Relaxed structures from a DFT study of Be on Ga's site at the Ga core of the 90° Shockley partial in GaSb (F-43m)

They can include metastable forms and reference structures, such as a clean host or a free molecule. Learned potentials proposed many of the starting structures, and made any amorphous part.

The defect in the dipole's cell (BeGa287Sb288, charge +1), relaxed in r2SCAN:
576
Lattice="21.2393 -21.3152 0.0118 23.7565 21.3152 -0.032 0 0 17.3492" pbc="T T T"
Sb 22.129 -18.21 0.02
Ga 24.604 -17.31 0.019
Sb 24.489 -14.654 0.012
Sb 16.975 -14.642 0.014
Ga 19.485 -13.756 0.016
Ga 26.954 -13.72 0
Sb 11.88 -11.103 0.024
Sb 19.445 -11.094 0.01
Sb 26.919 -11.078 -0.002
Ga 21.954 -10.212 0.005
Sb 21.985 -7.551 0.001
Ga 16.982 -6.671 -0.002
Ga 24.492 -6.657 -0.003
Ga 31.918 -6.7 0.011
Ga 9.325 -6.605 0.021
Sb 24.61 -3.996 -0.006
Sb 31.968 -4.049 0.011
Sb 9.253 -3.932 0.025
Ga 4.162 -3.101 0.026
Ga 1.256 0.449 0.045
Ga 15.536 0.698 0.012
Sb 38.353 3.059 0.007
Ga 25.377 4.018 -0.011
Ga 40.85 4.013 -0.006
Sb 33.096 6.602 0.023
Sb 18.045 6.683 -0.012
Sb 25.498 6.674 -0.007
Ga 35.628 7.517 -0.003
Ga 20.54 7.558 -0.014
Ga 28.023 7.555 0
Sb 20.567 10.205 -0.005
Sb 28.068 10.219 -0.002
Ga 15.607 11.047 0.018
Ga 23.057 11.106 -0.011
Ga 30.588 11.108 0.014
Sb 23.026 13.762 -0.01
Sb 30.572 13.782 0
Ga 18.057 14.572 -0.018
Ga 25.52 14.657 -0.01
Sb 25.421 17.315 -0.013
Ga 20.409 18.18 -0.014
Sb 3.809 -0.445 0.115
Ga 8.736 0.465 0.102
Ga 33.073 3.909 0.068
Sb 15.585 13.682 0.063
Ga 34.469 -3.261 0.186
Sb 34.99 -0.682 0.694
Ga 11.963 0.703 1.794
Sb 37.629 -0.658 1.92
Sb 13.203 -3.895 2.025
Sb 30.622 -11.091 2.14
Ga 13.163 -6.585 2.107
Ga 15.814 -3.123 2.125
Sb 31.104 -0.497 2.116
Sb 23.727 -0.447 2.14
Ga 18.827 0.452 2.148
Ga 26.279 0.464 2.085
Ga 42.524 0.469 2.144
Sb 19.114 3.101 2.149
Sb 26.631 3.108 2.144
Sb 11.765 3.298 2.077
Ga 21.628 4.001 2.149
Ga 7.029 4.063 2.136
Ga 9.405 7.598 2.093
Sb 18.393 -18.196 2.183
Ga 20.883 -17.297 2.187
Sb 20.754 -14.645 2.18
Sb 28.183 -14.616 2.159
Ga 15.658 -13.803 2.184
Ga 23.246 -13.759 2.177
Sb 15.65 -11.114 2.175
Sb 23.201 -11.103 2.17
Ga 33.123 -10.284 2.154
Ga 10.62 -10.178 2.198
Ga 18.176 -10.221 2.181
Ga 25.689 -10.205 2.169
Sb 33.114 -7.659 2.16
Sb 25.715 -7.552 2.164
Sb 10.627 -7.481 2.188
Sb 18.214 -7.546 2.183
Ga 20.741 -6.668 2.172
Ga 28.207 -6.669 2.157
Sb 5.472 -3.962 2.203
Sb 20.866 -4.003 2.174
Sb 28.302 -4.014 2.156
Ga 38.008 -3.273 2.167
Ga 30.798 -3.155 2.182
Ga 23.393 -3.097 2.159
Ga 7.982 -3.015 2.229
Sb 16.275 -0.474 2.218
Sb 4.6 3.099 2.18
Ga 36.937 3.855 2.169
Ga 29.204 3.969 2.155
Ga 14.264 4.096 2.17
Sb 29.292 6.642 2.159
Sb 36.885 6.563 2.159
Sb 14.325 6.723 2.152
Sb 21.751 6.656 2.156
Ga 16.824 7.544 2.165
Ga 31.838 7.501 2.206
Ga 24.255 7.563 2.159
Sb 16.843 10.18 2.181
Sb 24.302 10.222 2.161
Sb 31.865 10.195 2.181
Ga 19.322 11.078 2.165
Ga 26.81 11.118 2.163
Sb 19.289 13.726 2.166
Sb 26.794 13.782 2.162
Ga 21.764 14.631 2.159
Ga 29.304 14.687 2.17
Sb 21.658 17.284 2.152
Ga 24.128 18.191 2.152
Sb 23.789 20.85 2.164
Ga 35.589 -6.815 2.272
Ga 5.126 0.461 2.261
Sb 34.288 3.008 2.29
Sb 35.564 -4.185 2.373
Sb 7.744 -0.344 2.429
Ga 33.551 0.443 2.608
Sb 12.616 -0.447 4.082
Ga 29.872 0.449 4.235
Ga 38.663 0.448 4.203
Sb 16.972 -14.656 4.347
Sb 24.48 -14.658 4.348
Ga 19.484 -13.769 4.347
Ga 26.954 -13.763 4.344
Sb 19.448 -11.108 4.342
Sb 26.904 -11.119 4.335
Ga 14.393 -10.174 4.336
Ga 21.956 -10.221 4.339
Ga 29.383 -10.247 4.316
Sb 21.99 -7.562 4.333
Sb 29.38 -7.616 4.323
Sb 14.408 -7.48 4.314
Ga 31.881 -6.848 4.328
Ga 24.491 -6.66 4.33
Ga 16.952 -6.624 4.345
Sb 31.883 -4.232 4.325
Sb 24.609 -4.004 4.322
Ga 12.031 -3.071 4.26
Ga 19.61 -3.095 4.33
Ga 27.113 -3.105 4.32
Sb 27.383 -0.452 4.293
Sb 41.24 -0.467 4.25
Ga 1.268 0.456 4.332
Ga 22.5 0.456 4.324
Sb 15.428 3.12 4.308
Sb 22.848 3.103 4.316
Sb 38.322 3.092 4.321
Ga 17.927 3.995 4.328
Ga 25.382 4.007 4.311
Ga 40.847 4 4.311
Ga 10.603 4.185 4.315
Sb 18.026 6.644 4.334
Sb 25.506 6.67 4.32
Sb 10.629 6.793 4.275
Ga 20.519 7.535 4.326
Ga 35.629 7.5 4.339
Ga 13.12 7.598 4.329
Ga 28.032 7.559 4.323
Sb 13.119 10.221 4.331
Sb 20.558 10.185 4.328
Sb 28.082 10.231 4.327
Ga 23.045 11.094 4.33
Ga 30.607 11.135 4.34
Sb 23.015 13.749 4.329
Sb 30.613 13.822 4.335
Ga 18.057 14.595 4.344
Ga 25.506 14.643 4.328
Sb 25.396 17.298 4.323
Ga 20.417 18.197 4.316
Sb 22.132 -18.208 4.355
Ga 24.605 -17.307 4.361
Sb 11.88 -11.115 4.36
Ga 9.379 -6.527 4.37
Sb 39.223 -4.073 4.361
Sb 17.037 -3.945 4.353
Sb 9.38 -3.818 4.378
Ga 4.126 -3.116 4.359
Sb 3.784 -0.455 4.359
Sb 19.929 -0.442 4.377
Ga 15.106 0.481 4.395
Sb 30.432 3.064 4.352
Sb 8.173 3.233 4.356
Sb 33.09 6.59 4.407
Ga 15.618 11.033 4.36
Sb 15.605 13.659 4.402
Ga 34.293 -3.289 4.538
Ga 33.056 3.895 4.466
Ga 8.781 0.675 4.746
Sb 33.805 -0.695 5.064
Ga 11.021 0.675 5.84
Sb 31.153 -0.669 6.254
Sb 37.676 -0.506 6.436
Ga 42.509 0.453 6.425
Sb 11.802 3.167 6.402
Sb 18.364 -18.209 6.517
Ga 20.862 -17.315 6.523
Sb 20.742 -14.659 6.52
Sb 28.176 -14.608 6.533
Ga 23.236 -13.773 6.52
Ga 15.706 -13.749 6.516
Sb 15.674 -11.078 6.502
Sb 23.191 -11.116 6.511
Sb 30.62 -11.078 6.493
Ga 33.115 -10.251 6.515
Ga 10.62 -10.18 6.529
Ga 18.196 -10.205 6.506
Ga 25.678 -10.22 6.503
Sb 25.698 -7.571 6.5
Sb 33.111 -7.625 6.523
Sb 10.628 -7.485 6.535
Sb 18.229 -7.541 6.496
Ga 20.752 -6.662 6.496
Ga 28.19 -6.708 6.495
Ga 13.164 -6.578 6.508
Sb 28.254 -4.065 6.495
Sb 5.426 -4.009 6.523
Sb 20.872 -4.002 6.485
Sb 13.208 -3.886 6.511
Ga 30.745 -3.27 6.473
Ga 37.969 -3.171 6.509
Ga 7.916 -3.056 6.537
Ga 23.399 -3.1 6.487
Ga 15.795 -3.021 6.545
Sb 23.725 -0.45 6.483
Ga 26.241 0.48 6.473
Sb 4.58 3.111 6.529
Sb 19.115 3.087 6.498
Sb 26.605 3.122 6.491
Ga 14.281 4.031 6.489
Ga 21.628 3.99 6.486
Ga 29.16 4.005 6.489
Ga 37.044 3.984 6.529
Sb 21.749 6.649 6.493
Sb 14.323 6.671 6.483
Sb 29.274 6.668 6.502
Sb 36.952 6.652 6.505
Ga 16.812 7.532 6.507
Ga 24.254 7.548 6.491
Ga 31.814 7.54 6.542
Ga 9.403 7.608 6.468
Sb 16.842 10.171 6.527
Sb 24.297 10.206 6.496
Sb 31.855 10.22 6.519
Ga 19.326 11.061 6.499
Ga 26.804 11.095 6.497
Sb 19.303 13.705 6.497
Sb 26.774 13.756 6.496
Ga 21.767 14.644 6.496
Ga 29.279 14.648 6.5
Sb 21.665 17.301 6.49
Ga 24.137 18.206 6.492
Sb 23.822 20.868 6.474
Ga 35.598 -6.802 6.576
Sb 35.571 -4.172 6.645
Ga 4.85 0.449 6.583
Ga 18.649 0.45 6.558
Sb 34.521 3.06 6.635
Ga 7.018 4.072 6.555
Sb 7.327 -0.441 6.652
Sb 16.04 -0.356 6.721
Ga 35.246 0.488 6.944
Sb 11.037 -0.416 8.299
Ga 30.134 0.452 8.532
Ga 11.703 -3.011 8.578
Sb 20.001 -0.464 8.643
Sb 27.546 -0.453 8.573
Sb 41.404 -0.467 8.635
Ga 38.916 0.432 8.557
Ga 22.516 0.459 8.635
Sb 30.467 3.094 8.629
Ga 10.662 4.104 8.585
Sb 10.634 6.728 8.618
Ga 13.118 7.567 8.649
Sb 22.117 -18.212 8.698
Ga 24.589 -17.311 8.706
Sb 24.485 -14.654 8.691
Sb 16.976 -14.644 8.69
Ga 19.487 -13.759 8.69
Ga 26.948 -13.717 8.69
Sb 11.88 -11.103 8.701
Sb 19.447 -11.097 8.68
Sb 26.916 -11.075 8.677
Ga 14.403 -10.2 8.676
Ga 21.954 -10.212 8.678
Ga 29.403 -10.193 8.662
Sb 21.986 -7.551 8.67
Sb 29.424 -7.551 8.669
Sb 14.441 -7.52 8.655
Ga 16.98 -6.656 8.667
Ga 24.492 -6.656 8.668
Ga 31.919 -6.699 8.684
Ga 9.301 -6.625 8.703
Sb 39.215 -4.1 8.654
Sb 9.208 -3.961 8.717
Sb 17.101 -3.994 8.655
Sb 24.61 -3.995 8.66
Sb 31.969 -4.049 8.684
Ga 4.151 -3.101 8.708
Ga 19.65 -3.113 8.659
Ga 27.12 -3.094 8.657
Ga 1.244 0.447 8.727
Sb 8.255 3.101 8.68
Sb 22.848 3.104 8.658
Sb 38.354 3.058 8.682
Sb 15.507 3.228 8.672
Ga 33.072 3.909 8.741
Ga 25.374 4.014 8.661
Ga 40.851 4.011 8.67
Ga 17.983 4.058 8.664
Sb 33.095 6.602 8.698
Sb 18.062 6.689 8.672
Sb 25.495 6.67 8.666
Ga 28.018 7.549 8.674
Ga 35.628 7.517 8.672
Ga 20.547 7.568 8.664
Sb 13.121 10.191 8.654
Sb 20.574 10.213 8.672
Sb 28.06 10.211 8.673
Ga 15.607 11.051 8.695
Ga 23.061 11.111 8.665
Ga 30.579 11.095 8.691
Sb 15.586 13.686 8.738
Sb 23.026 13.765 8.665
Sb 30.554 13.764 8.678
Ga 18.058 14.576 8.657
Ga 25.518 14.657 8.667
Sb 25.414 17.314 8.663
Ga 20.412 18.182 8.661
Sb 3.789 -0.447 8.81
Ga 8.559 0.415 8.819
Ga 34.47 -3.26 8.86
Ga 14.892 0.675 9.007
Sb 34.992 -0.682 9.369
Ga 12.627 0.671 10.095
Sb 37.631 -0.658 10.595
Sb 13.22 -3.842 10.704
Ga 26.289 0.465 10.748
Sb 11.864 3.179 10.715
Sb 28.186 -14.625 10.837
Sb 23.2 -11.102 10.846
Sb 30.621 -11.09 10.82
Ga 33.119 -10.278 10.829
Ga 18.178 -10.224 10.85
Ga 25.686 -10.2 10.847
Sb 33.113 -7.655 10.835
Sb 18.218 -7.553 10.845
Sb 25.712 -7.548 10.839
Ga 20.743 -6.67 10.841
Ga 28.204 -6.663 10.833
Ga 13.169 -6.537 10.782
Sb 20.871 -4.006 10.835
Sb 28.299 -4.008 10.83
Ga 38.009 -3.272 10.842
Ga 15.849 -3.054 10.798
Ga 23.397 -3.097 10.827
Sb 31.099 -0.496 10.788
Sb 23.745 -0.448 10.789
Ga 18.897 0.449 10.841
Ga 42.532 0.469 10.828
Sb 19.145 3.102 10.829
Sb 26.633 3.111 10.816
Ga 36.936 3.854 10.843
Ga 21.642 4.005 10.83
Ga 29.205 3.971 10.829
Ga 7.031 4.051 10.822
Ga 14.276 4.16 10.797
Sb 29.293 6.644 10.834
Sb 36.884 6.563 10.834
Sb 21.761 6.659 10.832
Sb 14.349 6.766 10.836
Ga 9.405 7.6 10.782
Ga 16.842 7.57 10.838
Ga 24.26 7.566 10.835
Sb 24.304 10.224 10.837
Ga 19.332 11.092 10.84
Ga 26.81 11.119 10.84
Sb 19.295 13.737 10.842
Sb 26.792 13.781 10.839
Ga 21.77 14.639 10.836
Ga 29.299 14.688 10.85
Sb 21.662 17.29 10.829
Ga 24.132 18.195 10.832
Sb 18.391 -18.197 10.861
Ga 20.881 -17.298 10.868
Sb 20.753 -14.646 10.857
Ga 15.658 -13.803 10.858
Ga 23.244 -13.758 10.856
Sb 15.652 -11.115 10.85
Ga 10.624 -10.165 10.872
Sb 10.636 -7.467 10.863
Ga 35.589 -6.813 10.947
Sb 5.466 -3.963 10.881
Ga 30.796 -3.154 10.855
Ga 7.965 -2.993 10.925
Sb 16.411 -0.442 10.856
Sb 4.597 3.095 10.857
Ga 31.84 7.505 10.88
Sb 16.855 10.199 10.857
Sb 31.868 10.2 10.856
Sb 23.8 20.854 10.859
Sb 35.564 -4.184 11.049
Ga 5.124 0.455 10.962
Sb 34.286 3.008 10.965
Sb 7.72 -0.335 11.193
Ga 33.547 0.443 11.28
Sb 12.568 -0.283 12.659
Ga 12.069 -2.911 12.914
Sb 41.238 -0.466 12.928
Ga 29.869 0.45 12.91
Ga 38.662 0.449 12.879
Sb 15.435 3.102 12.93
Ga 10.635 4.115 12.906
Sb 10.648 6.741 12.93
Sb 22.135 -18.208 13.035
Ga 24.61 -17.311 13.036
Sb 16.971 -14.656 13.022
Sb 24.483 -14.66 13.025
Ga 19.483 -13.768 13.022
Ga 26.956 -13.764 13.016
Sb 11.881 -11.112 13.033
Sb 19.447 -11.106 13.016
Sb 26.904 -11.119 13.01
Ga 14.393 -10.166 13.007
Ga 21.955 -10.22 13.014
Ga 29.381 -10.242 12.992
Sb 21.989 -7.56 13.007
Sb 29.378 -7.612 12.999
Sb 14.412 -7.471 12.979
Ga 31.879 -6.847 13.004
Ga 24.489 -6.657 13.005
Ga 16.964 -6.64 13.009
Ga 9.393 -6.494 13.038
Sb 31.881 -4.231 13
Sb 39.223 -4.072 13.037
Sb 17.063 -3.972 12.997
Sb 24.608 -4 12.996
Sb 9.422 -3.788 13.043
Ga 4.132 -3.11 13.04
Ga 19.633 -3.107 13.002
Ga 27.111 -3.101 12.996
Sb 20.054 -0.463 13.016
Sb 27.378 -0.448 12.968
Ga 15.102 0.441 12.952
Ga 1.287 0.458 13.032
Ga 22.583 0.457 12.997
Sb 22.867 3.109 12.994
Sb 30.431 3.065 13.027
Sb 38.321 3.092 12.997
Sb 8.205 3.164 13
Ga 17.916 3.994 12.983
Ga 25.394 4.014 12.99
Ga 40.845 4 12.988
Sb 18.034 6.644 13.002
Sb 25.514 6.676 12.996
Ga 20.524 7.538 12.998
Ga 35.629 7.503 13.013
Ga 13.114 7.613 12.995
Ga 28.039 7.566 12.998
Sb 13.115 10.232 13.008
Sb 20.562 10.188 13.002
Sb 28.089 10.239 13.002
Ga 15.617 11.037 13.033
Ga 23.048 11.098 13.006
Ga 30.613 11.147 13.014
Sb 23.018 13.753 13.005
Sb 30.627 13.836 13.008
Ga 18.057 14.597 13.02
Ga 25.509 14.647 13.005
Sb 25.401 17.302 13.002
Ga 20.417 18.198 12.992
Sb 3.809 -0.448 13.075
Ga 33.055 3.897 13.14
Sb 33.09 6.592 13.081
Sb 15.605 13.662 13.078
Ga 34.291 -3.288 13.213
Ga 9.086 0.642 13.451
Sb 33.8 -0.694 13.738
Be 11.231 0.748 14.403
Sb 31.148 -0.669 14.93
Sb 11.769 3.062 15.019
Ga 14.2 4.019 15.05
Ga 30.742 -3.27 15.149
Sb 16.254 -0.458 15.15
Sb 37.67 -0.507 15.109
Ga 42.505 0.454 15.103
Sb 14.316 6.662 15.14
Ga 9.416 7.593 15.107
Sb 18.366 -18.208 15.194
Ga 20.864 -17.312 15.199
Sb 20.741 -14.656 15.196
Sb 28.189 -14.617 15.196
Ga 23.237 -13.771 15.193
Ga 15.705 -13.749 15.189
Sb 15.673 -11.077 15.172
Sb 23.189 -11.114 15.186
Sb 30.625 -11.09 15.158
Ga 10.625 -10.171 15.202
Ga 18.196 -10.207 15.183
Ga 25.677 -10.219 15.176
Ga 33.114 -10.249 15.191
Sb 25.696 -7.57 15.176
Sb 33.109 -7.624 15.2
Sb 10.639 -7.474 15.2
Sb 18.23 -7.545 15.171
Ga 20.754 -6.667 15.175
Ga 28.187 -6.705 15.171
Ga 13.171 -6.555 15.168
Sb 28.251 -4.063 15.171
Sb 5.451 -3.993 15.196
Sb 20.881 -4.008 15.165
Sb 13.21 -3.861 15.154
Ga 37.966 -3.171 15.184
Ga 15.821 -3.109 15.197
Ga 23.407 -3.1 15.168
Ga 7.949 -3.04 15.198
Sb 23.749 -0.451 15.178
Ga 18.82 0.453 15.172
Ga 26.258 0.482 15.162
Sb 4.608 3.112 15.197
Sb 19.123 3.101 15.154
Sb 26.613 3.125 15.17
Ga 21.639 3.999 15.161
Ga 29.166 4.009 15.167
Ga 37.042 3.984 15.203
Ga 7.052 4.062 15.172
Sb 21.756 6.656 15.166
Sb 29.279 6.672 15.177
Sb 36.951 6.652 15.179
Ga 16.804 7.526 15.165
Ga 31.817 7.545 15.217
Ga 24.262 7.554 15.166
Sb 16.838 10.166 15.198
Sb 24.303 10.212 15.171
Sb 31.861 10.227 15.192
Ga 19.322 11.057 15.17
Ga 26.81 11.104 15.172
Sb 19.301 13.703 15.172
Sb 26.786 13.765 15.171
Ga 21.766 14.642 15.171
Ga 29.293 14.663 15.171
Sb 21.664 17.3 15.166
Ga 24.137 18.205 15.169
Sb 23.816 20.867 15.154
Ga 35.596 -6.802 15.251
Sb 35.569 -4.172 15.32
Sb 7.465 -0.413 15.308
Ga 4.952 0.458 15.278
Sb 34.52 3.06 15.31
Ga 35.241 0.488 15.618
Sb 11.351 -0.321 16.823
Ga 38.909 0.432 17.23
Ga 30.137 0.452 17.213
Ga 10.661 4.11 17.168
Ga 14.404 -10.203 17.346
Ga 29.406 -10.2 17.326
Sb 29.425 -7.557 17.34
Sb 14.44 -7.522 17.317
Sb 39.212 -4.103 17.328
Sb 17.111 -4.007 17.337
Ga 19.661 -3.121 17.339
Ga 27.121 -3.094 17.337
Ga 11.756 -2.961 17.255
Sb 20.009 -0.471 17.335
Sb 27.549 -0.454 17.262
Sb 41.393 -0.47 17.306
Ga 22.526 0.46 17.328
Sb 8.258 3.119 17.34
Sb 22.848 3.106 17.334
Sb 30.47 3.093 17.306
Sb 15.425 3.286 17.293
Ga 17.97 4.047 17.322
Sb 10.637 6.731 17.273
Ga 13.121 7.559 17.308
Sb 13.124 10.184 17.328
